Calculated properties

MoO(NH2)2 → MoO(NH2) + NH2 (gas phase) / ωB97M-V//ωB97X-D3(BJ) (remark: not checked against measurements; a ground state's spin is unsure) / bond dissociation energy at 0 K: 3.70 eV
Si(111) surface with all other sites capped by H, band of the rock of GeH3 bonded to Si (mixed with the motion of the slab's own bonds; 2 modes per cell) at the reacting site after the step GeH4(g) → GeH3* + H* (at two neighbouring top atoms (bare Si and bare Si)), in-plane cell area of 1.2 nm² / DFT-PBEsol (remark: not checked against measurements; the product may have lower forms; less sure, as it couples to atoms that were held; rough, from few k-points) / infrared intensity (per cell, summed over both in-plane directions): 11 km/mol
(32-53) TB in hcp-Ru / DFT (r2SCAN) / shortest Ru-Ru distance: 2.42 Å
BCl3 on clean monoclinic HfO2(-111), not dissociated, surface concentration 0.76E14 cm-2 / RPBE-D3//r2SCAN+rVV10 (remark: not checked against measurements) / adsorption energy (negative if bound): -2.29 eV
PdAl (P2_13, cubic), missing aluminum atom (v(Al)) / RPBE + dilute-defect thermodynamics (remark: not checked against measurements) / effective formation energy at low temperature (stoichiometric crystal): 1.60 eV
tungsten semicarbide (P-31m, trigonal), titanium-on-tungsten substitution (Ti(W)) / RPBE on r2SCAN geometries (remark: not checked against measurements) / solution energy (against bulk Ti and bulk W): -1.81 eV
bare Mo(110), Si(NCO)4 adsorbed, 1.12 nm² cell / optB88-vdW//r2SCAN+rVV10 (remark: not checked against measurements) / molecular adsorption energy (negative if bound): -4.41 eV
YAl3N4 (Cm, monoclinic), tungsten-on-yttrium substitution (W(Y)), atomically ordered alloy / DD-RSH-CAM / emission width at 300 K (electron capture at charge +3): 0.66 eV